At the r2SCAN on HSE06 geometries level, Cu in an interstitial position neighboring substitutional Sc on the Hf site (Cu_i–Sc_Hf) in baddeleyite-type HfO2 (charge -1, spin 1/2, about C1 symmetry, nucleus: Hf with 7 O at 2.03 to 2.28 Å, 4.35 Å from the atom with the most spin) (remark: hardly checked against measurements for such a metal; this charge is never the stable one; the orbital term is left out, and may be large; the isotropic part lacks core polarization) shows an isotropic hyperfine coupling constant of ¹⁷⁷Hf of 41.3 MHz and an axial part (A∥ − A_iso)/2 of the ¹⁷⁷Hf hyperfine tensor of 1.07 MHz.
At the HSE06 level, W on Hf's site next to interstitial O in HfZrO4 (space group Pc) (polar orthorhombic phase, Hf and Zr in alternate (001) planes, charge -2, spin 1, about C1 symmetry, nucleus: Hf with 8 O at 2.07 to 2.35 Å, 3.5 Å from the atom with the most spin) (remark: hardly checked against measurements for such a metal; the isotropic part lacks core polarization) shows an isotropic hyperfine coupling constant of ¹⁷⁷Hf of 9.94 MHz and an axial part (A∥ − A_iso)/2 of the ¹⁷⁷Hf hyperfine tensor of 0.49 MHz.